{"compound": "gaseous Te(CF3)Cl", "system": "name: chloro(trifluoromethyl)tellurium", "method": "G0W0@ωB97X-D3(BJ)//ωB97X-D3(BJ)", "remark": "not checked against measurements", "binding energy of occupied level 14, counted from the highest, with levels of like energy grouped [eV]": 38.4, "binding energy of occupied level 15, counted from the highest, with levels of like energy grouped [eV]": 41.1}